{"formula": "orthorhombic Cs2Ni3S4", "sg": "Fmmm, orthorhombic", "xc": "r²SCAN shifted to the HSE06 gap", "calculated onset energy in excess of the band gap Eg [eV]": 0.41, "photon energy hν at the 10 per micron onset of direct absorption [eV]": 2.99, "589 nm absorption coefficient due to k-conserving transitions [per μm]": 0.00, "photovoltaic efficiency limit of a 0.5 μm film from direct optical transitions [%]": 5.5}
{"formula": "GdAl3", "sg": "R-3m", "xc": "r2SCAN", "C11 [GPa]": 122, "C12 [GPa]": 28.9, "C13 [GPa]": 52.0, "C33 [GPa]": 163, "C44 [GPa]": 73.9, "C14 [GPa]": -2.3}